DFT results

In2ZrCl5F (space group I4mm)
functional: r2SCAN+rVV10
atomic volume: 26 Å^3/atom

Ti4ZnBi (space group Cmmm)
functional: r2SCAN
atomic volume: 18 Å^3/atom

Hf4CS5 (space group C2/m)
functional: r2SCAN
atomic volume: 19 Å^3/atom

AcScO2S (space group P4mm)
functional: r2SCAN
atomic volume: 19 Å^3/atom

Ag2SnSbSe4 (space group I4/mmm)
functional: r2SCAN+rVV10
atomic volume: 23 Å^3/atom

LaY2Mg3 (space group P4/mmm)
functional: r2SCAN
atomic volume: 29 Å^3/atom

La2Rh4AuSb3 (space group P-4m2)
functional: r2SCAN
atomic volume: 21 Å^3/atom

CaY2HfN4 (space group P2/m)
functional: r2SCAN
atomic volume: 14 Å^3/atom